Simulation summary

## As₃Fe₂Ti₄, (010)-cut slab, t_film ≈ 11 Å, surface ∥ parent {10-10}_hex, Zr replacing the outermost Ti
PBEsol results
electron work function: 3.69 eV